HfZrO4 in Pc, vacancy of O next to interstitial H, on the O site with 2 Hf + 1 Zr neighbours at a mean 2.11 Å, net spin 0 μB at charge +3 and 1 μB at charge +2; DD-r2SCAN (remark: one charge is never the lowest (negative U); the pair isn't bound at some charges; such barriers missed their lab check, and real ones can be far lower); Marcus capture barrier (electron capture at charge +3): 0.22 eV
amorphous Ga-Zn-O with Ga:Zn = 1:2, Zn atom (bonded to 5 O; 3.29 Å from the defect) at an O vacancy holding one H (charge +1; as H on metal; the missing O was bonded to 1 Ga and 2 Zn; nearest metals Ga at 1.7 Å, Zn at 1.9 Å, Zn at 3.3 Å, Zn at 3.3 Å and Ga at 3.3 Å); r2SCAN meta-GGA (remark: not checked against measurements; a learned potential made the glass; without the cell's charged background, about 0.2 eV higher per unit of positive charge; with the core hole its sign may differ); initial-state Zn 1s binding-energy shift (relative to its element's mean in the defect-free film): -0.06 eV; initial-state Zn 1s binding-energy shift (relative to the same atom without the defect): -0.04 eV
cyclo[C(CH2)CCHCHCH] adsorbed on Si-terminated PtSi(011) (axes b < a < c) precovered with 15.8 Si per nm², 1.58 nm² cell; r2SCAN+rVV10//rev-vdW-DF2 (remark: the same calculation in rev-vdW-DF2 missed its lab check on clean surfaces; the surface itself rearranges; the search may have missed a lower arrangement of the layer); formation energy (against CH4(g) and H2(g)): 6.65 eV; change in adsorption energy from the clean surface (positive if weaker): -0.13 eV
non-crystalline GeSe, reaction Ge-Ge + HF → Ge-F + H-Ge of one molecule with one Ge-Ge bond, at one 2.53 Å bond picked as typical, with the attacked Ge bonded to 2 Se and 2 Ge, and the leaving Ge to 2 Se and 2 Ge at angles of 95°, 108° and 139° to the bond, before the molecule comes; r2SCAN+rVV10 (remark: a learned potential made the glass); Bader charge of the attacked Ge: 0.52 e; Bader charge of the leaving Ge: 0.51 e